Calculated properties

Task: estimate the hybrid DFT (HSE06) result for K4Na4SOSe2 in I4mm (remark: doubtful: the cell and its end members may not have kept one structure).
Answer: E_mix (ref. K₂Na₂SSe and K₂Na₂OSe, both P4mm) -2.171 meV per atom